{"compound": "stannite-type Cu2ZnSnS4", "system": "point defect Rh(Zn), 1 in every 4 substituted", "method": "MACE-MPA-0 (machine-learned potential)", "ΔE_sub [eV]": 1.68}
{"compound": "(001)-oriented Co4Ni surface", "space_group": "Immm, No. 71", "system": "film thickness 12.2 Å", "method": "MEAM (force field)", "surface formation energy [J m⁻²]": 1.91}